hexagonal CSi in P6₃mc, #186, substitutional W on the Si site at the C core of the basal 90° Shockley partial dislocation, 4H polytype, Burgers vector 1/3⟨1-100⟩, line along ⟨11-20⟩, glide plane (0001), core structure: glide set, with the double-period reconstruction, one defect per 12.3 Å of line by dielectric-dependent r2SCAN hybrid on r2SCAN geometries (remark: the same calculation in r2SCAN missed its lab check in Si) => defect–dislocation interaction energy at EF = Eg/2 above the VBM, attraction counted as positive, charge 0 at the core and +1 in bulk 2.16 eV